{"formula": "BiO3Sr", "case": "(11-20)-oriented film, about 12 Å thick (on the ordered crystal's own axes), with S for the outermost O", "xc": "HISS", "E_vac − E_CBM [eV]": 4.96}
{"formula": "CdSn2I6", "sg": "C2/m", "case": "sheet, 2 layers", "xc": "r²SCAN+D3(BJ)", "E_vac − E_CBM [eV]": 3.75}
{"formula": "monoclinic PtSe2Te2Zr", "sg": "Cm, monoclinic", "case": "freestanding sheet, 1 layer", "xc": "r²SCAN+D3(BJ)", "remark": "doubtful", "E_vac − E_CBM [eV]": 4.72}
{"formula": "trigonal CuH6IrK2", "sg": "P-3m1, trigonal", "case": "(11-20) face, 8.4 Å film", "xc": "DFT-r2SCAN", "E_vac − E_CBM [eV]": 1.98}
{"formula": "tetragonal Al2AsBP2", "sg": "I-4m2, tetragonal", "case": "(1 0 0) face, 7.3 Å film", "xc": "r²SCAN+D4+SOC", "E_vac − E_CBM [eV]": 4.75}
{"formula": "Rb2UO4", "sg": "I4/mmm", "case": "(100) surface, 4.3 Å film", "xc": "DFT-HSE06", "E_vac − E_CBM [eV]": 0.98}
{"formula": "RbSnCl2I", "sg": "P21/m", "case": "(110) surface, 9.2 Å film", "xc": "DFT (LDA)", "E_vac − E_CBM [eV]": 3.17}
{"formula": "BaH4O2Br2", "sg": "C2/c", "case": "(001) surface, 11.4 Å film", "xc": "DFT-HSE06", "E_vac − E_CBM [eV]": 1.63}
{"formula": "ilmenite-type zinc metasilicate", "case": "(11-20) face, 9.5 Å film", "xc": "DFT-PBEsol", "E_vac − E_CBM [eV]": 4.24}
{"formula": "tetragonal AuLaO", "sg": "P4/nmm, tetragonal", "case": "(1 0 1) face, 7.0 Å film", "xc": "HSE12s", "E_vac − E_CBM [eV]": 2.88}
{"formula": "monoclinic GeSSe3Sn", "sg": "P21/m, monoclinic", "case": "freestanding sheet, 2 layers", "xc": "HSE06+D3", "E_vac − E_CBM [eV]": 5.41}
{"formula": "calcium carbonate-IIIb", "case": "(1 0 0) face, 8.7 Å film", "xc": "HISS", "E_vac − E_CBM [eV]": 0.77}
{"formula": "pyrite-type N2Si", "case": "(0 0 1) face, 11.1 Å film", "xc": "DFT-r2SCAN", "E_vac − E_CBM [eV]": 2.25}
{"formula": "orthorhombic Br3KTl2", "sg": "Immm, orthorhombic", "case": "(0 1 0) face, 16.4 Å film", "xc": "mBEEF", "E_vac − E_CBM [eV]": 2.26}
{"formula": "MgNb2S4", "sg": "Pnnm", "case": "(001) surface, 6.7 Å film", "xc": "DFT-HSE06", "E_vac − E_CBM [eV]": 3.88}
{"formula": "tetragonal ordered Mg0.5Zn0.5O", "sg": "I41/amd, tetragonal", "case": "(0 0 1) face, 6.4 Å film", "xc": "HSEsol", "E_vac − E_CBM [eV]": 2.69}